Within r2SCAN+rVV10, Pr2Bi in I4/mmm is found to have a bare plasma frequency ωpl of 2.91 eV, a square root of the mean-square Fermi velocity of 3.69 ×10⁵ m/s, a ρ·λ of 24.4 ×10⁻¹⁶ Ω m², a minimum plasma energy ħω_p of 1.88 eV, a maximum plasma frequency of 3.31 eV and a ρλ product along the best axis of 19.9 ×10⁻¹⁶ Ω m². Within r2SCAN+rVV10, Ba4PHS2 in Imma is found to have an a-axis hole effective mass of 0.37 m_0, a b-axis hole effective mass of 1.0 m_0 and a hole effective mass along the c axis of 6.1 m_0.